Calculated properties

W (Im-3m), off-center F on W's site by DFT (PBEsol) (remark: not checked against measurements) → formation energy relative to the most stable F site 0.00 eV
ZrAl₃ (I4/mmm, tetragonal), off-center F_Al, Al 4c site, D0_23 structure by RPBE (remark: not checked against measurements) → formation energy above that of the most favorable F site, at the Al-rich extreme where the formation energy of a native defect falls to zero 2.32 eV, formation energy above that of the most favorable F site, at the Zr-rich extreme where the formation energy of a native defect falls to zero 0.20 eV, formation energy above that of the most favorable F site, for chemical potentials at the middle of their allowed range 0.69 eV
NiSi₂ (Fm-3m, cubic), off-center F_Ni by DFT (PBEsol) (remark: not checked against measurements; the real crystal may never be dilute in its defects) → formation energy above that of the most favorable F site, at the Ni-rich extreme where the formation energy of a native defect falls to zero 1.25 eV, formation energy above that of the most favorable F site, at the Si-rich extreme where the formation energy of a native defect falls to zero 0.00 eV, formation energy above that of the most favorable F site, for chemical potentials at the middle of their allowed range 0.19 eV
Mo3Al (Pm-3n), off-center F on Mo's site by DFT (PBEsol) (remark: not checked against measurements) → formation energy above that of the most favorable F site, at the Mo-rich extreme where the formation energy of a native defect falls to zero 0.92 eV, formation energy above that of the most favorable F site, at the Al-rich extreme where the formation energy of a native defect falls to zero 0.00 eV, formation energy above that of the most favorable F site, for chemical potentials at the middle of their allowed range 0.10 eV